Calculated properties

Nb₃Ti₂B₆ in Cmmm was studied in r2SCAN, where its Ti 3d partial density of states at the Fermi level per eV per Ti atom equals 0.40, its Nb 4d partial density of states at the Fermi level per eV per Nb atom equals 0.35 and its B 2p partial density of states at the Fermi level per eV per B atom equals 0.041.